{"formula": "Ag2RbCl3", "sg": "#71", "case": "(010) surface plane, 8.2 Å film", "xc": "SCAN+rVV10", "ionization potential [eV]": 5.97}
{"formula": "GeSi3", "sg": "#122", "case": "(110) surface plane, 15.5 Å film, hydrogen-capped", "xc": "DFT (PBEsol)", "ionization potential [eV]": 4.50}
{"formula": "BiBa4I5", "sg": "#71", "case": "(100) surface plane, 5.2 Å film", "xc": "HSE06 hybrid DFT", "ionization potential [eV]": 4.02}
{"formula": "CsNiBr3 (cesium nickel tribromide)", "sg": "#194", "case": "(11-20) surface plane, 14.8 Å film", "xc": "HISS", "ionization potential [eV]": 7.18}
{"formula": "GeSb2Te4 (GST124)", "sg": "#160", "case": "2D form, 1 layer", "xc": "r²SCAN+rVV10", "remark": "doubtful", "ionization potential [eV]": 5.22}
{"formula": "HgMgTe2", "sg": "#31", "case": "(100) surface plane, 9.2 Å film", "xc": "HSE06 hybrid DFT", "ionization potential [eV]": 5.84}
{"formula": "CaLi2Br4", "sg": "#12", "case": "(110) surface plane, 8.1 Å film", "xc": "HISS", "ionization potential [eV]": 8.29}
{"formula": "TlGeI3", "sg": "#62", "case": "(010) surface plane, 6.5 Å film", "xc": "sX-LDA", "ionization potential [eV]": 6.45}